Li₂(ClO₂)(ClO₄) in Pmn2₁ by r2SCAN => ΔHf -0.7 eV per atom [lab value: LiClO3 (phase not stated): formation enthalpy = -87.36 kcal/mol]
CoBe4B in F-43m by r2SCAN => ΔHf 0.1 eV per atom
Ba3Fe2O7 in I4/mmm by r²SCAN+U => ΔHf -2.3 eV per atom
RbSnI₃ in Pnma by PBE => ΔHf -0.9 eV per atom
defect chalcopyrite CdGa2Te4 in I-4 by PBE => ΔHf -0.4 eV per atom
EuGaBS₄ in P2 by r2SCAN => ΔHf -1.1 eV per atom
KCrF4 in P4/mmm by r²SCAN+U => ΔHf -3.1 eV per atom
Ba₃Nb₂O₈ in R-3 by r2SCAN => ΔHf -3.2 eV per atom
Te₄Se₅ in P1 by r²SCAN+rVV10 => ΔHf 0.0 eV per atom
ordered Cd₀.₂₅Zn₀.₇₅Te in I-42m by HSEsol => ΔHf -0.6 eV per atom
K₂Cu₂TiSe₄ in P4₂/mcm by PBE => ΔHf -1.0 eV per atom
SiO₂ in I-43m by PBE => ΔHf -2.8 eV per atom [lab value: SiO2 (alpha, P3121): formation enthalpy = -3.1471 eV/atom (298 K)]
NiOsAs₄ in P2/m by r2SCAN => ΔHf -0.2 eV per atom
Li₃NiFe₃O₈ in R-3m by r²SCAN+U => ΔHf -1.7 eV per atom
KBF₄ in I-42m by PBE => ΔHf -3.0 eV per atom [lab value: KBF4 (Pnma): formation enthalpy = -1881.5 kJ/mol, or -3.2501 eV/atom (298 K)]
NaBa₂InO₂(O₂)₂ in C2 by r2SCAN => ΔHf -1.9 eV per atom
BiOsSe in P2₁/c by r²SCAN+rVV10 => ΔHf 0.0 eV per atom
La₂PuCu₂ in P4/mbm by PBE => ΔHf -0.1 eV per atom
ThHfO₄ in P-4m2 by HSE06 => ΔHf -3.7 eV per atom
TeI₂ in Pbca by r²SCAN+rVV10 => ΔHf -0.1 eV per atom
TlBa₂RuO₆ in C2/m by r2SCAN => ΔHf -1.9 eV per atom
NaCaLuF₆ in P3 by HSE06 => ΔHf -3.9 eV per atom
Ca₂Ni₃ in P-3m1 by r2SCAN => ΔHf -0.1 eV per atom
Rb2SrPtSe5 in P21/m, no spin by r²SCAN+rVV10 => ΔHf -1.1 eV per atom
BaAgP in P63/mmc by PBE => ΔHf -0.8 eV per atom
KAs₂O₃Cl in R3m by r²SCAN+rVV10 => ΔHf -1.6 eV per atom
Li2MgGeS4 in Pmn21 by r2SCAN => ΔHf -1.2 eV per atom
PdF₄ in Cmce, no spin by r2SCAN => ΔHf -1.3 eV per atom
KF3 in R-3m by HSE06 => ΔHf -1.3 eV per atom
BaP₂O₆ in P1 by r2SCAN => ΔHf -2.7 eV per atom
kesterite-type Cu₂ZnSiSe₄ by PBE => ΔHf -0.4 eV per atom
CsAgPtTe2 in P2/m by r2SCAN => ΔHf -0.6 eV per atom